Y2Pt5Si2 (space group P4/mmm); PBEsol; density of states within about 0.4 eV of the Fermi level 0.383 states/eV per atom
Ca6Al2O (space group C2/m); PBEsol; density of states within about 0.4 eV of the Fermi level 0.723 states/eV per atom
PtPd3Te8 (space group P-3m1), S_Te center (site 4 of 4), doped with 12.5% sulfur; r2SCAN; lattice constant a 4.008 Å; lattice constant c 20.83 Å; mean distance from the doped site to its 3 nearest neighbours 2.566 Å; change in volume per atom -3.974 %
NbMn4In (space group F-43m), neutral V_Nb center, cell size N_atoms = 24; r2SCAN; density of states within about 0.4 eV of the Fermi level 0.644 states/eV per atom; spin polarisation near the Fermi level -11.82 %; net spin moment of the cell 55.56 μB; largest spin moment on one atom 3.830 μB
PdNi3GeSi (space group P3m1); PBEsol; volume 11.8 Å³ per atom
HfTiS2Se2 (space group P2/m), sheet, 2 layers; LDA (VWN); computed band gap 0.00 eV
AlTiSiN (space group P63mc), (10-10) surface, 7.4 Å film; PBEsol (remark: doubtful: the cells may differ in a second way, such as a distortion that only some of them made, so their differences needn't come from the stated change); surface energy 1.44 J/m²
La2Au3AgAl4 (space group P-4m2); r2SCAN; volume 20.9 Å³ per atom
akimotoite (magnesium metasilicate), Hf_Mg center, 1-in-14 replacement; WC (remark: doubtful: it includes the strain energy of another functional's geometry); substitution energy 4.90 eV
Hf2V3Co (space group R-3m), neutral B_i center, cell size N_atoms = 24; rev-vdW-DF2; density of states within about 0.4 eV of the Fermi level 1.006 states/eV per atom
Nb6Mo (space group C2/m), (100) surface, 10.2 Å film; LDA; density of states within about 0.2 eV of the Fermi level 1.252 states/eV per atom
(001)-oriented Ta2AlO6 surface (space group P42/mnm), 17.9 Å thick layer; optB88-vdW; ionization energy 5.43 eV